Calculated properties

amorphous SiO$_{2}$ with a surface Si-CH$_{3}$ density of 4.1 nm⁻², C atom (in C6H10; bonded to 2 C, and to C of the surface) of reacted 3-hexyne (turned into C7H13 (with CH3 from the slab, on Si)), adsorbate coverage of 0.69 per nm²
functional: r²SCAN ΔSCF on r²SCAN+rVV10 geometries
remark: its lab check passed, but had no case like this; one small patch, and a learned potential made the glass; other products may be lower
C 1s core-electron binding energy (CEBE) from the adsorbate-free substrate's vacuum level on a scale anchored to one measured line: 289.49 eV

amorphous In-Ga-Zn oxide (In:Ga:Zn = 2:1:1), O atom (bonded to 2 In and 1 Zn at 1.93 to 2.07 Å), defect-free, quenched sample 7
functional: HSE06 on r²SCAN geometries
remark: such values missed their lab check; a learned potential made the glass
¹⁷O NMR quadrupolar coupling parameter C_Q: 4.76 MHz

BC/Al$_{3}$Ta(110) (Al-terminated)
functional: rev-vdW-DF2
q$_{ads}$ (Bader): -2.54 e
adsorbate-induced work function change, one adsorbate per 1.4 nm²: 0.33 eV
top harmonic vibrational frequency of the adsorbed species: 1223 cm^-1

formation of AlCl2* and CH3CH(CH3)O* from Al(CH3CH(CH3)O)Cl2* on the Al3Ti(110) surface terminated by aluminum
functional: RPBE//rev-vdW-DF2
forward activation barrier from the adsorbed reactant: 0.88 eV
transition-state energy referenced to the vapor-phase reactant: -0.59 eV

Si0.5Ge0.5(100)-(2×1), with one Cl on each dimer atom, etch step (*Ge)(*GeCl)(*Si)SiCl + HCl(g) → (*Ge)(*GeCl)SiCl2 + *SiH (HCl breaking the Si-Si back bond), 1.22 nm² cell
functional: r²SCAN+rVV10
remark: not checked against measurements; one random arrangement of the alloy
pre-reaction adsorption energy, negative for a bound state: -0.17 eV
ΔE$_{rxn}$ (separated reactants → product): -0.10 eV

atomic Pt adsorbed on Pt(111)
functional: rev-vdW-DF2
q$_{ads}$ (Bader): -0.04 e
adsorbate-induced work function change, one adsorbate per 1.29 nm²: -0.31 eV
top harmonic vibrational frequency of the adsorbed species: 138 cm^-1

aqueous [SiF2(OH)2], tetrahedral, singlet
functional: B3LYP-D4/C-PCM with no outer waters
highest ν$_{harm}$: 3803 cm^-1

RhCl(CO)$_{2}$* + Al* → AlCl* + Rh(CO)$_{2}$* on RhAl(110) (mixed Al/Rh termination)
functional: r²SCAN+rVV10//rev-vdW-DF2
remark: this method puts whole depositions too far uphill
energy change of the surface reaction, each species adsorbed on its own: -1.59 eV

sublimation of solid Al$_{2}$Br$_{6}$ to gaseous Al$_{2}$Br$_{6}$, molecular crystal in the P21/c structure, primitive cell of 2 formula units
functional: r²SCAN+rVV10//rev-vdW-DF2
remark: the same calculation in rev-vdW-DF2 missed its lab check on differences between like compounds
sublimation energy excluding zero-point and thermal contributions: 91.2 kJ/mol
sublimation enthalpy ΔH$_{sub}$ at 298 K: 86.4 kJ/mol

cubic gallium phosphide (space group F$\bar{4}$3m), under [100] uniaxial tensile stress
functional: DFT (r2SCAN)
ε$_{trans}$ (⊥ load, ⊥ [010]) at ε$_{axial}$ = +30%: -4.4 %
ε$_{trans}$ (⊥ load, ⊥ [010]) at ε$_{axial}$ = +32.5%: -4.8 %
ε$_{trans}$ (⊥ load, ⊥ [010]) at ε$_{axial}$ = +35%: -5.2 %
ε$_{trans}$ (⊥ load, ⊥ [010]) at ε$_{axial}$ = +37.5%: -5.9 %

dissociative electron attachment to gas-phase InFCl yielding Cl⁻ and InF
functional: B2GP-PLYP-D3(BJ)//ωB97X-D3(BJ)
remark: not checked against measurements
reaction threshold energy from thermochemistry at 0 K: -1.88 eV

amorphous InGaZnO4 (cooled at 270 K/ps), O atom (bonded to 1 In and 2 Ga; to 1 In, 2 Ga and 1 Zn without the defect; 3.42 Å from the defect) at an O vacancy holding one H (charge +1; as H on metal; the missing O was bonded to 1 In, 1 Ga and 2 Zn; nearest metals Ga at 1.9 Å, In at 2.2 Å, Zn at 2.3 Å, Zn at 2.5 Å and Zn at 3.6 Å)
functional: DFT (r2SCAN)
remark: not checked against measurements; a learned potential made the glass; includes a lasting rearrangement of the glass; without the cell's charged background, about 0.2 eV higher per unit of positive charge; with the core hole its sign may differ
initial-state ΔBE(O 1s) vs. the O mean in the defect-free film: -0.15 eV
initial-state O 1s core-level binding energy shift relative to the same atom in the defect-free structure: -0.29 eV

the gas-phase reaction BH2(OMe) → BH(OMe) + H
functional: r²SCAN-D4//PBE0-D3(BJ)
remark: not checked against measurements
bond dissociation energy at 298 K (as an enthalpy): 415.1 kJ/mol

gas-phase ligand exchange between GeH$_{4}$ and Zn(C$_{2}$H$_{5}$)$_{2}$ to form GeH$_{3}$CH$_{2}$CH$_{3}$ and ZnH(C$_{2}$H$_{5}$)
functional: PBE0-D3(BJ)//ωB97X-D3(BJ)
remark: not checked against measurements
Δ$_{r}$H(298 K): -10.8 kJ/mol

diamond cubic Si (space group Fd-3m), interstitial B, charge 0, spin 1/2, about Cs symmetry, nucleus: Si with 4 Si at 2.32 to 2.38 Å, 4.58 Å from the atom with the most spin
functional: DD-PBE0 on HSE06 geometries
remark: this charge is never the stable one; rough, as it's sensitive to the k-mesh; the isotropic part lacks core polarization
isotropic HFCC of ²⁹Si: -2.60 MHz
anisotropic ²⁹Si hyperfine constant b (A∥ = a + 2b): -3.00 MHz

gaseous Fe(OH)⁺, quintet, cation of: hydroxoiron
functional: ωB97X-D3(BJ)
harmonic vibrational wavenumber (mode 1 of 3, in increasing order): 307 cm^-1
harmonic vibrational wavenumber (mode 2 of 3, in increasing order): 841 cm^-1
harmonic vibrational wavenumber (mode 3 of 3, in increasing order): 3891 cm^-1